Pb<sub>4</sub>SrTe<sub>5</sub> in No. 166, (0001) biaxial strain, ε<sub>∥</sub> = +1.6%, ε<sub>⊥</sub> = 0 / DFT-LDA / computed direct gap E<sub>g</sub>,dir: 0.991 eV